DFT results

r²SCAN gives In₃VO₆ in R-3, no. 148 a formation energy of -2.01 eV per atom.
r²SCAN predicts that Zr₆Ru₇Al₁₆ in Fm-3m, no. 225 has a formation energy of -0.70 eV per atom.
r2SCAN+rVV10 gives Tb₄As₃Se in I4/mmm, no. 139 a formation energy of -1.96 eV per atom.
r²SCAN gives Sr3Ir2Sn2 in Pbcm a formation energy of -0.61 eV per atom.